Simulation summary

r²SCAN gives TiCrAl (space group Imma) a formation energy per atom of -0.19 eV/atom.